DFT results

[transition-state theory on rev-vdW-DF2//r2SCAN+rVV10 (no better than guessing on published processes)] clean Pt(111) compared with amorphous SiO2 with an OH density of 4.1 nm⁻², initial uptake of HfCl4 after the inhibitor trimethoxy(propyl)silane (100 Pa; a layer with a one-molecule gap in each cell wherever it stays), p_precursor = 10 Pa (remark: this method missed its lab check on sticking probabilities; first steps on ideal surfaces, not a film's selectivity; one patch of a glass that a learned potential made; the limits are for a further step that takes 1 s or no time; the slab has a lower form; this approach missed its lab check on selectivity; uptake on Pt(111) is rough): lower limit of log10 r_uptake(Pt(111)) − log10 r_uptake(SiO2) at 250 °C = -2.8, lower limit of log10 r_uptake(Pt(111)) − log10 r_uptake(SiO2) at 350 °C = -4.3, orders of magnitude by which uptake on Pt(111) is faster than on SiO2 at 250 °C, upper limit = 0.4, orders of magnitude by which uptake on Pt(111) is faster than on SiO2 at 350 °C, upper limit = 1.0